Relaxed structures from a DFT study of Cu substituting for Si at the Σ5 (310)[001] symmetric tilt grain boundary in fluorite NiSi2

They can include metastable forms and reference structures, such as a clean host or a free molecule. Learned potentials proposed many of the starting structures, and made any amorphous part.

A slab (1 Cu, 56 Ni and 111 Si atoms), relaxed in r2SCAN with the first 26 atoms held:
168
Lattice="5.3861 8.5162 0 -5.3861 8.5162 0 0 0 37.64" pbc="T T F"
Ni -0.23 6.217 18.13
Ni -0.23 14.733 18.13
Si -4.056 10.479 18.212
Si 1.33 10.479 18.212
Si -1.439 10.577 18.234
Si 3.947 10.577 18.234
Si -1.525 4.531 19.101
Si -1.525 13.046 19.101
Si 1.354 4.805 19.171
Ni -2.628 8.946 19.198
Ni 2.758 8.946 19.198
Si 1.354 13.321 19.171
Ni -4.043 7.02 19.839
Si -1.496 6.996 19.829
Ni 1.343 7.019 19.839
Si 3.89 6.996 19.829
Si 0.082 2.97 19.974
Si 0.082 11.487 19.974
Ni -2.606 5.163 21.07
Ni 2.78 5.162 21.07
Si -3.947 8.991 21.174
Si 1.439 8.991 21.174
Si -1.452 9.127 21.224
Si 3.934 9.127 21.224
Ni 0.034 2.175 22.011
Ni 0.034 10.691 22.011
Si 2.687 4.306 6.494
Si 2.534 12.744 6.482
Si 1.276 2.601 7.287
Si 1.289 10.933 7.273
Si -1.022 3.186 7.599
Si -0.955 11.699 7.642
Cu 2.588 6.312 7.736
Si 0.751 4.94 8.14
Si 0.845 13.417 8.057
Ni -0.068 1.074 8.182
Ni -0.133 9.53 8.219
Si -4.037 7.904 8.884
Si -1.589 7.872 8.908
Si 1.249 7.861 8.925
Si 3.898 7.892 8.857
Ni 2.556 12.043 8.996
Ni -2.825 12.13 9.011
Ni -0.044 14.737 9.739
Ni -0.165 6.206 9.835
Si -4.139 10.419 9.826
Si -1.484 10.405 9.799
Si 1.236 10.384 9.819
Si 3.929 10.394 9.78
Si -1.505 4.508 10.591
Si 1.207 4.5 10.633
Si 1.233 12.999 10.596
Si -1.445 13.056 10.576
Ni 2.585 8.745 10.701
Ni -2.83 8.801 10.775
Si 3.947 7.04 11.389
Si -4.177 7.069 11.439
Si -1.495 7.069 11.448
Si 1.203 7.054 11.443
Ni -0.129 2.789 11.506
Ni -0.11 11.301 11.502
Ni -2.847 5.383 12.341
Ni 2.573 5.387 12.328
Si 1.227 9.605 12.346
Si 3.914 9.62 12.34
Si -4.186 9.626 12.385
Si -1.463 9.641 12.368
Si -1.49 3.677 13.131
Si -1.478 12.187 13.13
Si 1.234 3.671 13.152
Ni -0.139 7.915 13.171
Si 1.225 12.183 13.16
Ni -0.155 16.421 13.164
Si -1.505 6.247 14.019
Si 1.223 6.246 14.009
Si 3.881 6.246 14.027
Ni 2.573 10.496 14.033
Si 1.206 14.759 14.016
Ni -2.813 10.507 14.053
Ni -0.132 4.535 14.799
Ni -0.142 13.045 14.811
Si -4.184 8.798 14.859
Si -1.467 8.799 14.881
Si 1.207 8.799 14.866
Si 3.914 8.792 14.877
Si -1.456 2.854 15.693
Si 1.211 2.863 15.707
Ni -2.864 7.136 15.722
Ni 2.521 7.135 15.732
Si -1.459 11.371 15.708
Si 1.211 11.374 15.698
Ni -0.098 1.147 16.541
Si -1.499 5.408 16.482
Si 1.18 5.405 16.521
Ni -0.096 9.664 16.547
Si -1.503 13.924 16.488
Si 1.181 13.922 16.519
Ni -2.834 12.258 17.34
Ni 2.556 12.255 17.328
Si -1.476 7.993 17.391
Si 3.911 7.994 17.393
Si -4.135 7.938 17.601
Si 1.25 7.939 17.603
Si -4.01 6.656 22.082
Si 1.384 6.657 22.083
Si -1.306 6.676 22.177
Si 4.084 6.678 22.18
Si -1.329 3.991 22.697
Si 1.425 3.997 22.712
Si -1.337 12.513 22.715
Si 1.431 12.522 22.706
Ni -2.654 8.307 23.069
Ni 2.739 8.306 23.076
Ni 0.048 5.699 23.692
Si 1.384 10.018 23.747
Ni 0.049 14.231 23.718
Si -4.009 10.021 23.752
Si -1.305 10.021 23.768
Si 4.095 10.022 23.766
Ni 2.754 11.73 24.534
Si 1.367 7.392 24.642
Ni -2.665 11.726 24.555
Si -4.008 7.41 24.654
Si -1.285 7.405 24.665
Si 4.096 7.422 24.688
Si -1.277 4.863 25.394
Si 1.377 4.864 25.411
Ni 0.038 9.118 25.441
Si -1.306 13.375 25.391
Si 1.402 13.366 25.389
Ni 0.051 0.636 25.458
Si 1.405 10.826 26.217
Si -1.304 2.342 26.276
Si 1.4 2.342 26.303
Ni -2.63 6.525 26.308
Ni 2.709 6.52 26.31
Si -1.327 10.814 26.254
Ni 0.053 12.474 27.044
Ni 0.055 4.041 27.1
Si -3.976 8.257 27.11
Si 1.385 8.255 27.127
Si 4.039 8.275 27.119
Si -1.299 8.252 27.156
Ni -2.649 9.934 27.916
Ni 2.712 9.982 27.871
Si -1.283 14.15 27.935
Si -1.269 5.696 28.029
Si 1.378 14.173 27.956
Si 1.425 5.74 28.176
Ni 0.031 15.878 28.637
Si -1.361 3.187 28.834
Ni 0.041 7.441 28.791
Si -1.325 11.632 28.805
Si 1.379 3.158 28.926
Si 1.415 11.673 28.86
Ni 2.859 4.792 29.605
Ni -2.692 4.893 29.619
Si 1.346 9.172 29.65
Si 3.878 8.842 29.733
Si -4.033 9.024 29.66
Si -1.334 9.13 29.765
Ni -0.107 2.042 30.226
Ni 2.216 7.204 30.168
Ni 0.019 10.81 30.349
Si -1.312 6.573 30.441
Si -1.133 14.867 30.479
Si 1.254 15.025 30.476
Ni -2.726 8.104 31.177

A slab (56 Ni and 112 Si atoms), relaxed in r2SCAN with the first 26 atoms held:
168
Lattice="5.3861 8.5162 0 -5.3861 8.5162 0 0 0 37.64" pbc="T T F"
Ni -0.23 6.217 18.13
Ni -0.23 14.733 18.13
Si -4.056 10.479 18.212
Si 1.33 10.479 18.212
Si -1.439 10.577 18.234
Si 3.947 10.577 18.234
Si -1.525 4.531 19.101
Si -1.525 13.046 19.101
Si 1.354 4.805 19.171
Ni -2.628 8.946 19.198
Ni 2.758 8.946 19.198
Si 1.354 13.321 19.171
Ni -4.043 7.02 19.839
Si -1.496 6.996 19.829
Ni 1.343 7.019 19.839
Si 3.89 6.996 19.829
Si 0.082 2.97 19.974
Si 0.082 11.487 19.974
Ni -2.606 5.163 21.07
Ni 2.78 5.162 21.07
Si -3.947 8.991 21.174
Si 1.439 8.991 21.174
Si -1.452 9.127 21.224
Si 3.934 9.127 21.224
Ni 0.034 2.175 22.011
Ni 0.034 10.691 22.011
Si -2.56 12.708 6.344
Si 2.52 12.753 6.466
Si 1.215 2.709 7.311
Si 1.353 10.891 7.267
Si -1.117 3.059 7.544
Si -0.899 11.659 7.569
Si 2.65 6.069 7.809
Si 0.506 5.045 8.122
Si 0.846 13.385 8.067
Ni -0.057 1.076 8.189
Ni -0.141 9.527 8.213
Si 3.998 7.837 8.844
Si 1.153 7.785 8.924
Si -4.034 7.905 8.885
Si -1.593 7.881 8.908
Ni -2.821 12.348 8.91
Ni 2.549 12.027 9.005
Si 1.238 10.357 9.817
Si 3.929 10.392 9.79
Si -4.12 10.511 9.784
Si -1.488 10.489 9.762
Ni 0.02 14.716 9.788
Ni -0.273 6.198 9.909
Si -1.538 4.485 10.631
Si 1.16 4.524 10.622
Ni 2.591 8.675 10.63
Si 1.254 12.985 10.621
Si -1.423 13.066 10.582
Ni -2.829 8.886 10.748
Si 3.959 7.015 11.399
Si -4.146 7.115 11.449
Ni -0.131 2.792 11.497
Si 1.179 7.039 11.457
Si -1.538 7.121 11.489
Ni -0.107 11.299 11.493
Ni 2.564 5.365 12.31
Si 1.236 9.587 12.31
Si 3.911 9.596 12.299
Ni -2.862 5.403 12.37
Si -4.193 9.639 12.387
Si -1.457 9.653 12.372
Si -1.488 3.694 13.13
Si -1.481 12.179 13.13
Si 1.225 3.665 13.153
Ni -0.137 7.931 13.187
Si 1.214 12.193 13.162
Ni -0.157 16.422 13.164
Si 1.221 6.245 14.004
Si 3.879 6.241 14.016
Si -1.5 6.252 14.028
Ni 2.578 10.497 13.991
Si 1.192 14.762 14.033
Ni -2.815 10.505 14.057
Ni -0.131 4.537 14.803
Ni -0.155 13.041 14.815
Si -4.187 8.798 14.858
Si -1.467 8.806 14.89
Si 1.213 8.81 14.868
Si 3.912 8.799 14.87
Si -1.458 2.85 15.683
Si 1.209 2.866 15.71
Ni -2.862 7.139 15.724
Ni 2.525 7.136 15.72
Si -1.463 11.368 15.715
Si 1.214 11.37 15.682
Ni -0.099 1.149 16.539
Si -1.499 5.408 16.484
Si 1.181 5.407 16.523
Si -1.507 13.924 16.491
Si 1.178 13.921 16.519
Ni -0.089 9.668 16.551
Ni -2.836 12.257 17.344
Ni 2.556 12.25 17.319
Si -1.474 7.995 17.393
Si 3.912 7.994 17.39
Si -4.137 7.941 17.602
Si 1.251 7.938 17.6
Si -4.01 6.657 22.082
Si 1.384 6.657 22.083
Si -1.307 6.676 22.177
Si 4.084 6.678 22.181
Si -1.328 3.991 22.697
Si 1.425 3.997 22.711
Si -1.337 12.513 22.715
Si 1.431 12.522 22.706
Ni -2.654 8.307 23.069
Ni 2.739 8.307 23.076
Ni 0.048 5.699 23.692
Si 1.384 10.018 23.747
Ni 0.049 14.231 23.718
Si -4.009 10.021 23.752
Si -1.305 10.022 23.768
Si 4.095 10.023 23.766
Ni 2.755 11.731 24.535
Si 1.366 7.392 24.642
Ni -2.664 11.727 24.555
Si -4.008 7.41 24.654
Si -1.284 7.406 24.665
Si 4.096 7.423 24.688
Si -1.277 4.864 25.395
Si 1.378 4.864 25.411
Ni 0.038 9.12 25.441
Si -1.306 13.376 25.391
Si 1.403 13.367 25.389
Ni 0.051 0.637 25.458
Si 1.405 10.827 26.217
Si -1.303 2.342 26.276
Si 1.4 2.343 26.303
Ni -2.63 6.526 26.307
Ni 2.709 6.521 26.309
Si -1.326 10.816 26.254
Ni 0.054 12.475 27.043
Ni 0.055 4.042 27.1
Si -3.975 8.258 27.11
Si 1.385 8.257 27.127
Si 4.039 8.276 27.119
Si -1.298 8.253 27.156
Ni -2.648 9.935 27.915
Ni 2.713 9.983 27.871
Si -1.283 14.151 27.934
Si -1.268 5.697 28.029
Si 1.378 14.174 27.955
Si 1.425 5.741 28.177
Ni 0.032 15.88 28.636
Si -1.361 3.188 28.834
Ni 0.041 7.442 28.79
Si -1.325 11.633 28.805
Si 1.38 3.159 28.926
Si 1.415 11.674 28.859
Ni 2.86 4.793 29.605
Ni -2.691 4.894 29.618
Si 1.347 9.173 29.65
Si 3.879 8.843 29.733
Si -4.033 9.026 29.659
Si -1.333 9.132 29.765
Ni -0.107 2.043 30.225
Ni 2.216 7.204 30.168
Ni 0.02 10.811 30.348
Si -1.312 6.574 30.441
Si -1.132 14.868 30.479
Si 1.255 15.027 30.476
Ni -2.725 8.107 31.176
